DFT results

Ba11Sb4Se5 [C2/m] by DFT (r2SCAN) → formation energy -1.79 eV/atom
Rb2AuBi [Cmcm] by hybrid DFT (HSE06) → calculated band gap 1.47 eV
RbHgScF6 [Pmmm] by hybrid DFT (HSE06) → calculated least direct gap 5.19 eV
CsCuCdSe2 [I-4m2] by DFT (r2SCAN) → magnetic moment 0.00 μB/atom
Mo3Sb [Pm-3n] by the RPA on formation and cohesion (on PBEsol's orbitals) → formation energy by the RPA 0.03 eV per atom, cohesive energy by the RPA 5.45 eV per atom
Y2Hf5O13 [P-1] by DFT (PBE) → formation energy -3.46 eV/atom
Na2MnFeH6 [P-3m1] by DFT (PBE) → magnetic moment 0.00 μB/atom
RbNbS2 [P63/mmc] by hybrid DFT (HSE06) → calculated band gap 0.95 eV
KNaBe2H6 [I4/mmm] by DFT (r2SCAN) → density 1.19 g/cm³, cohesive energy 2.60 eV/atom
Cs3Bi [Fm-3m] by r2SCAN+rVV10 → volume 49.1 Å³/atom
CsRbCuSb [Ama2] by hybrid DFT (HSE06) → calculated band gap 1.89 eV
NaLiSiO3 [Cc] by hybrid DFT (HSE06) → volume 11.2 Å³/atom
ScNbGa [I4/mmm] by DFT (PBE) → formation energy -0.42 eV/atom
Rb2Ti2O5 [C2/m] by DFT (r2SCAN) → calculated band gap 3.90 eV
Mg2Ru4IrSi3 [R3m] by DFT (r2SCAN) → formation energy -0.54 eV/atom
V2Be2CN2 [P-3m1] by r2SCAN+rVV10 → magnetic moment 0.00 μB/atom